At the r²SCAN level, LaPdSn (Pnma) shows a bulk modulus of 81 GPa.
At the r²SCAN level, the Co_Cu defect in Cu2ZnGaTe4 (I-42m) (on 1 of 8 sublattice sites) shows a lattice constant a of 5.969 Å, a lattice constant c of 12.15 Å, a mean distance from the doped site to its 4 nearest neighbours of 2.577 Å and a change in volume per atom of 0.388 %.
At the r²SCAN level, the Li_Mg defect (12-fold site) in Mg2Rh (P-62m) (on 1 of 18 sublattice sites) shows a substitution energy of 0.41 eV.
According to PBEsol+DMFT, the (0001) surface of MnCo3 (R-3m) (3.9 Å film) has a largest lasting moment of a d shell in the paramagnet of 3.679 μB and a largest instantaneous moment of a d shell of 3.806 μB.
At the HISS level, a (001)-cut slab of Fe4Al3 (parent-cubic {100} orientation, with a thickness of about 10 Å) shows a density of states within about 0.2 eV of the Fermi level of 0.259 states/eV per atom, a spin polarisation near the Fermi level of -27.13 % and a largest spin moment on one atom of 2.915 μB.
According to B3LYP, Rb2KYF6 (P2_1/c) has a calculated widest gap near the Fermi level of 8.890 eV and a calculated gap between filled and empty levels of 8.890 eV.
According to GGA-PBEsol, RhPt4 (R-3m) has a lowest optical phonon at the zone centre (negative if imaginary) of 46.38 cm⁻¹.
At the GGA-PBEsol level, NbCo2Ni(0001) (R-3m) (thickness t = 6.2 Å) shows a work function of 4.93 eV.
According to mBEEF, the Nb_Ta defect in TaIr (I4_1/amd) (on 1 of 18 sublattice sites) (remark: doubtful: it includes the strain energy of another functional's geometry) has a substitution energy of 0.08 eV.
At the GGA-PBEsol level, Y4PdCu2Zn (R-3m) shows a density of states within about 0.2 eV of the Fermi level of 0.612 states/eV per atom, a shear modulus (Hill average) of 36.94 GPa, a Young's modulus (Hill average) of 96.11 GPa, an elastic constant C11 of 130.6 GPa, an elastic constant C12 of 57.33 GPa and an elastic constant C13 of 53.40 GPa.
According to rMS-RPBEl, Ni substituting for Fe in FeSi (Pm-3m) (1 in 16) (remark: doubtful: it includes the strain energy of another functional's geometry) has a substitution energy of 0.94 eV.
According to PET-OMat-S (machine-learned potential), Pt5Al(110) (P4/mmm) (thickness t = 9.8 Å) has a surface energy of 1.73 J/m2.
According to DD-PBE0, zinc-blende ZnS (F-43m) has a calculated widest gap near the Fermi level of 3.396 eV and a calculated gap between filled and empty levels of 3.396 eV. As measured, it has a band gap of 3.6 eV (sphalerite, at Γ).
At the DFT-LDA level, a (001)-cut slab of FeCo6Ni2 (around 10 Å in thickness, indices relative to the ordered structure's axes, outermost Co exchanged for Pd) shows a work function of 5.11 eV.
At the r²SCAN+rVV10 level, the neutral C_i defect in Cu3Si (C2/m) (calculated in a cell of 32 atoms) shows a density of states within about 0.4 eV of the Fermi level of 0.257 states/eV per atom.
At the optB88-vdW level, the neutral Sn_i defect in SrZnGa2Sn (Imm2) (calculated in a cell of 25 atoms) shows a density of states within about 0.4 eV of the Fermi level of 0.320 states/eV per atom.
According to DFT-LDA, TiV3(100) (P4/nmm) (thickness t = 4.5 Å) has a density of states within about 0.2 eV of the Fermi level of 1.345 states/eV per atom.
At the GGA-PBEsol level, HfTiSi (P4/nmm) shows an elastic constant C33 of 312.8 GPa, an elastic constant C44 of 95.20 GPa and a Poisson's ratio (Hill average) of 0.297.
According to r²SCAN, substitutional vanadium on the Ti site (11-fold site) in Ti2Si3 (Fmmm) (on 1 of 12 sublattice sites) has a substitution energy of 1.20 eV.
At the r²SCAN level, NiAs-type ScTe shows a lattice constant a of 4.160 Å and a lattice constant c of 6.864 Å. Experimentally, ScTe (P63/mmc) has a = 4.12, c = 6.748 Å (NiAs type).
At the HSE level, AgCuAl2Te4(100) (I-42m) (thickness t = 9.1 Å) shows an ionization potential of 5.57 eV.
At the SOGGA level, Ca4Pd4As3P (Fmm2) (remark: doubtful: it includes the strain energy of another functional's geometry) shows a formation energy of -0.94 eV/atom.
According to N12, CeRuSn(001) (C2/m) (thickness t = 14.4 Å) (remark: doubtful: it includes the strain energy of another functional's geometry) has a surface energy of 1.30 J/m2.
At the HSE level, MgYAl(10-10) (P6_3/mmc) (thickness t = 17.4 Å) shows a density of states within about 0.2 eV of the Fermi level of 0.519 states/eV per atom.